CH3CH(CH3)OH* dissociation to CH3CH(CH2)OH* and H* on Ru(0001) with 1.9 preadsorbed methylcyclopentadienyl groups per nm², 1.59 nm² cell / harmonic transition-state theory on rev-vdW-DF2 (remark: this method missed its lab check on clean surfaces' barriers; any barrier to entering the layer is left out; may be too fast, as any rise to the separated fragments isn't counted) / log10 of the reactive uptake coefficient at 300 °C, excluding site blocking by the layer: -3.4
MoI4* → MoI3* + I* on Mo(110) precovered with 10.7 O/nm², 1.12 nm² cell / harmonic transition-state theory on rev-vdW-DF2 (remark: this method missed its lab check on clean surfaces' barriers; the layer has a lower arrangement that the search missed; the saddle has no imaginary mode on a rigid slab; the layer rearranges into a higher form than its reference, and a lower one may exist; may be too fast, as any rise to the separated fragments isn't counted) / log10 of the reactive uptake coefficient at 300 °C, excluding site blocking by the layer: 0.0